Calculated properties

- YCoC (P4₂/mmc, No. 131): r2SCAN bulk modulus 136 GPa
- Ni4AlGe3 (R3): r2SCAN net moment 0.00 μB/atom
- Cr2SiO4 (Fddd): r²SCAN+U magnetisation 0.00 T
- hexagonal FeInO3 (P63/mmc): r²SCAN+U density 6.14 g/cm³, energy above competing phases 11 meV/atom
- AgZn₂AlSe₄ (I4̄2m, No. 121): r2SCAN density 5.10 g/cm³, energy above competing phases 10 meV/atom, cohesive energy 3.22 eV/atom
- Gd₄Te₇ (P4̄m2, No. 115): r2SCAN (remark: the magnetic order is undecided) net moment 2.55 μB/atom
- Sr₆Mg₇H₂₆ (C2/m, No. 12): r2SCAN mass that the first step gives off as H2 0.28 %
- NbVO₄ (Pbcn, No. 60): r2SCAN density 5.36 g/cm³, energy above competing phases 9 meV/atom, cohesive energy 6.55 eV/atom
- ordered Mg₀.₈Zn₀.₂O (I4/m, No. 87): G0W0 from r²SCAN, before the exciton computed band gap by G0W0, before the exciton 6.27 eV
- RbHgSb (P63/mmc): r²SCAN+rVV10 shear modulus 16 GPa, Young's modulus 40 GPa
- Cs₂KSbBr₆ (Fm3̄m, No. 225): r2SCAN shear modulus 5 GPa, Young's modulus 14 GPa
- MAX-phase V₂GaN: PBEsol computed band gap 0.00 eV